Computed values

According to r²SCAN-D4//PBE0-D3(BJ), the gas-phase reaction Zr(NMe2)3(OEt) → Zr(NMe2)3 + OEt (remark: not checked against measurements) has a DH_298 (bond dissociation enthalpy) of 454.6 kJ mol⁻¹.
According to r²SCAN+rVV10, N2H4 on an a-HfO2 surface with an OH density of 6.7 nm⁻² (not dissociated, surface concentration 0.84E14 cm-2) (remark: one small patch, and a learned potential made the glass) has a surface deformation energy of 0.25 eV, a deformation energy of the adsorbate of 0.01 eV, a ΔE_int of the deformed adsorbate and slab of -1.70 eV, a non-local van der Waals contribution to the adsorption energy of -0.29 eV, a ΔE_ZPE on adsorption of 0.10 eV and a highest harmonic wavenumber of the adsorbate of 3518 1/cm.
According to DFT-r2SCAN, substitutional Pb on the Si site at the 30° Shockley partial dislocation in cubic Si (Fd-3m) (Burgers vector 1/6⟨112⟩, line along ⟨110⟩, glide plane (111), core structure: glide set, with its core atoms paired along the line, one defect per 15.4 Å of line) (remark: this method missed its lab check) has a defect–dislocation binding energy at E_F = E_V + 0.14 eV, positive for attraction of 0.41 eV and a defect–dislocation binding energy at E_F = E_V + 0.73 eV, positive for attraction of 0.41 eV.
At the r²SCAN+rVV10 level, the band of the torsion of CH3 bonded to N (mixed with the rock of CH3 bonded to N; one mode per cell) at the reacting site before the step O-H* + O-Hf(C5H5)(NMe2)2* → (O)2Hf(C5H5)(NMe2)* + HNMe2 (earlier: HfCp(NMe2)3 binds at O-H and loses NMe2 as HNMe2) on amorphous SiO2 surface with 4.1 OH groups per nm² (A_cell = 1.5 nm²) (remark: not checked against measurements; one small patch, and a learned potential made the glass) shows an infrared intensity I_⊥ (per cell, field perpendicular to the surface plane) of 1.4 km/mol.
According to spin-polarized r²SCAN+rVV10 on geometries relaxed without spin, a shorted capacitor of tetragonal (P4mm) PbTiO3 (001) between TiN(001) electrodes (16 cation planes thick, ending in TiO2 below and PbO above, rock-salt TiN strained to fit the film, abrupt single-domain model, polarized toward the top interface) (remark: the same calculation in HSE06 missed its lab check; the electrode is strained by up to 8.1%; sensitive to the k-mesh; carriers spilled into the film in r2SCAN+rVV10, so barriers and fields reflect a pinned band edge, not the interface) has a conduction-band offset from the electrode Fermi level (P away from the interface) of -0.05 eV, a Schottky barrier for electrons Φ_Bn (P toward the contact) of -0.20 eV, a hole Schottky barrier height with polarization pointing away from the interface of 2.08 eV and a depth of the valence-band maximum below the electrode Fermi level (P toward the interface) of 2.23 eV.
At the r²SCAN + Boltzmann transport with a constant mean free path level, tetragonal Pb2Au (I4/mcm) (r2SCAN-relaxed structure) (remark: not checked against measurements) shows a transverse orbital magnetoresistance ratio averaged over three axes for field times mean free path of 100 T nm of 1.9 %, a transverse orbital magnetoresistance ratio averaged over three axes for field times mean free path of 1000 T nm of 44 %, an orbital contribution to the longitudinal magnetoresistance at Bλ = 100 T nm, averaged over x, y and z of 1.1 % and an orbital contribution to the longitudinal magnetoresistance at Bλ = 1000 T nm, averaged over x, y and z of 26 %.
At the HSE06 on r²SCAN+rVV10 geometries level, tetragonal ZrO2:Ti (P42/nmc, Ti at 6.25% of cations) (-2% biaxial strain relative to the polar phase's (111) plane, lowest-energy orientation for this phase, one Zr30Ti2O64 SQS cell) (remark: not checked against measurements) shows an energy of the highest filled state with respect to the polar Pca2_1 film's, with the anions as the alignment reference of -0.10 eV and an E_CBM − E_CBM(polar Pca21 film), aligned at the anions of 0.27 eV.
According to DFT-r2SCAN, Mn on Al's site at the intrinsic stacking fault on (111) in AlAs (F-43m) (charge -1) has a Bader charge of Mn at the site nearest the fault plane of 0.97 e, a nearest-neighbor distance of Mn on the site nearest the fault plane of 2.516 Å, a QTAIM charge of Mn at a site remote from the fault of 0.96 e and a nearest-neighbor distance of Mn far from the fault of 2.509 Å.